Calculations on BiF5 (bismuth(V) fluoride) in I4/m with hybrid DFT (HSE06) yield a calculated smallest direct band-gap energy E_g,dir of 4.44 eV.
Calculations on CsCdGaS3 in P2221 with hybrid DFT (HSE06) yield a calculated smallest direct band-gap energy E_g,dir of 2.98 eV.
Calculations on SrHf(BO3)2 in P-31c with hybrid DFT (HSE06) yield a calculated smallest direct band-gap energy E_g,dir of 6.98 eV.
With hybrid DFT (HSE06), we obtain for pyrochlore sodium metaantimonate a calculated smallest direct band-gap energy E_g,dir of 3.69 eV. In experiments on NaSbO3 (ilmenite, R-3), the band gap is 3.6 eV.
Calculations on rhombohedral SbI3 in R-3 with r2SCAN+D4 yield a calculated smallest direct band-gap energy E_g,dir of 2.30 eV. In experiments on it, the band gap is 2.2 eV.
Calculations on ArCsZnCl3 in P21 with hybrid DFT (HSE06) yield a calculated smallest direct band-gap energy E_g,dir of 6.13 eV.
Calculations on NaNi2CoO6 in C2/m with hybrid DFT (HSE06) yield a calculated smallest direct band-gap energy E_g,dir of 2.65 eV.
With DFT-PBE, we obtain for CrBe2 in P63/mmc a calculated smallest direct band-gap energy E_g,dir of 0.28 eV.
Calculations on Na3AuO2 in Ibam with hybrid DFT (HSE06) yield a calculated smallest direct band-gap energy E_g,dir of 2.59 eV.
With hybrid DFT (HSE06), we obtain for Sr3Pb4Te7 in R3 a calculated smallest direct band-gap energy E_g,dir of 2.21 eV.
Calculations on KCuBe2As2 in R-3m with HSE06+D3 yield a calculated smallest direct band-gap energy E_g,dir of 1.67 eV, a calculated density of 4.45 g/cc and an E_hull (compound itself excluded from the hull) of 84 meV atom⁻¹.
With hybrid DFT (HSE06), we obtain for K3MnH5 in I4/mcm a calculated smallest direct band-gap energy E_g,dir of 4.13 eV.
With hybrid DFT (HSE06), we obtain for NO2I in Pmmn a calculated smallest direct band-gap energy E_g,dir of 2.57 eV.
Calculations on BaYCuSe3 in Cmcm with hybrid DFT (HSE06) yield a calculated smallest direct band-gap energy E_g,dir of 2.12 eV, a calculated density of 5.61 g/cc and an E_hull (compound itself excluded from the hull) of -56 meV atom⁻¹.
Calculations on Sb2S3 (diantimony trisulfide) in C2/m with r2SCAN+rVV10 yield a calculated smallest direct band-gap energy E_g,dir of 0.63 eV. Measurements on Sb2S3 (Pnma) find a smallest direct gap of 1.72 eV (single crystal, optical absorption).
With r2SCAN+U, we obtain for Cs2MnF6 (caesium hexafluoromanganate(IV)) in Fm-3m a calculated smallest direct band-gap energy E_g,dir of 4.14 eV.